DFT results

We ran MACE-MPA-0 (machine-learned potential) on CoAl2 (space group P-3m1) and found that its volume is 13.5 Å³ per atom.